At the DD-r²SCAN level, a silicon atom occupying a gallium lattice site next to a magnesium atom occupying a gallium lattice site (Si_Ga–Mg_Ga) in 3C-gallium(III) phosphide (most favourable atomic arrangement for each defect charge) (remark: not checked against measurements) shows a relaxation volume (charge 0) of 3.4 Å³, a slope of the formation energy with tensile biaxial strain in the (001) plane (charge 0, minimum over orientations) of -31 meV/%, a slope of the formation energy with tensile biaxial strain in the (001) plane (charge 0, maximum over orientations) of -17 meV/%, a slope of the formation energy with tensile strain under uniaxial stress along [110] (charge 0, minimum over orientations) of -18 meV/% and a slope of the formation energy with tensile strain under uniaxial stress along [110] (charge 0, maximum over orientations) of -7 meV/%.
At the r²SCAN ΔSCF on r²SCAN+rVV10 geometries level, an Al atom (in a molecule with no bond to the surface; bonded to 3 C) of intact adsorbed Al2Me6 on hydroxyl-terminated α-Al2O3(0001) at a bridging OH coverage of 15.3 nm⁻² (surface coverage 0.73 nm⁻²) (remark: its lab check passed, but had no case like this; partly dissociated, with a bond stretched by over 18%; its calibration, in a metal, may not carry over) shows a core-level Al 2p3/2 binding energy (from the vacuum level of the adsorbate-free surface, calibrated to one measured line) of 76.84 eV.
According to HSE06, a platinum atom occupying a molybdenum lattice site (Pt_Mo) in 2H-molybdenum(IV) sulfide (remark: spin-orbit coupling matters here, and is left out; less sure for a partly filled d or f shell) has a transition level below conduction band (0/-1) of 0.72 eV.
At the transition-state theory on r²SCAN+rVV10 level, the reaction Ge-O + HCl → Ge-Cl + H-O of one molecule with one Ge-O bond in GeO2 in the amorphous state (local geometry of one site selected for a low transition state: Ge–O 1.75 Å, Ge–O–Ge 128°, 4 O nearest neighbours at the attacked Ge, 2 Ge at the leaving O) (remark: not checked against measurements; a learned potential made the glass; other bonds change too; the highest of 2 saddles; rough, as the saddle's unstable mode wasn't resolved; a higher saddle may lie on the way; no tunnelling or back reaction) shows a log10 of the prefactor in s⁻¹ (including the zero-point term, 900 °C) of 10.8.
According to transition-state theory on r²SCAN+rVV10, the reaction Si-O + H2 → Si-H + H-O of one molecule with one Si-O bond in amorphous SiO2 (low density) (at a typical Si–O–Si linkage of 125°, breaking bond 1.61 Å, target Si bonded to 4 O, leaving O to 2 Si) (remark: not checked against measurements; the glass is a bond-switching model; may be several orders of magnitude too high; leaves out any barrier to the bond's final parting; no tunnelling or back reaction) has a log10 of the rate constant in s⁻¹ (once the molecule is beside the bond, 25 °C) of -33.8 and a log10 of the rate per bond in s⁻¹ (in equilibrium with the gas at 1 bar, 25 °C) of -38.8.
At the HSE06 level, sulfur at a substitutional site next to indium at a substitutional site (S_Si–In_Si) in c-elemental silicon (charge 0, spin 1/2, about C3v symmetry, nucleus: Si with 4 Si at 2.36 Å, 4.49 Å from the atom with the most spin, mean of 3 alike) (remark: probably depends on the cell's size; the isotropic part lacks core polarization) shows an isotropic ²⁹Si hyperfine coupling a of -7.71 MHz and an axial ²⁹Si hyperfine coupling b (A∥ = a + 2b) of 0.05 MHz.
At the HSE06 on r²SCAN geometries level, an O atom (bonded to 4 Zn; 3.01 Å from the defect) at an O vacancy holding one H (charge +1; as H on metal; the missing O was bonded to 1 In and 3 Zn; nearest metals Zn at 1.8 Å, In at 2.1 Å, Zn at 2.5 Å, Zn at 2.6 Å and Zn at 2.9 Å) in amorphous In-Zn oxide (In:Zn = 1:3) (remark: such values missed their lab check; a learned potential made the glass) shows a quadrupole coupling C_Q of ¹⁷O of -1.81 MHz.
At the HISS level, H interstitial in 1:1:1 (In:Sn:Zn) amorphous In-Sn-Zn oxide (remark: a learned potential made the glass; leaves out levels buried in the valence band) shows a standard deviation over sites of the filled Kohn-Sham level of H (charge -1) of 0.24 eV.